Crystal, Symmetry, Theory, Remark, top zone-centre optical mode [1/cm]
Zr2MnIr2NiAl2, P-4m2, PBEsol, without LO-TO splitting, 336
WCu4, I4/m, PBEsol, without LO-TO splitting, 250
Bi4As2Se3, P-3m1, MACE-MPA-0+D3(BJ) (machine-learned potential), without LO-TO splitting, 164
Sc3CoIn, P6_3/mmc, MACE-MPA-0 (machine-learned potential), without LO-TO splitting, 258